Calculated properties

SnBiPd₂ (space group P6̄m2, No. 187) / PET-OMAD-S (machine-learned potential) (remark: without LO-TO splitting) / highest zone-center phonon frequency 199 cm-1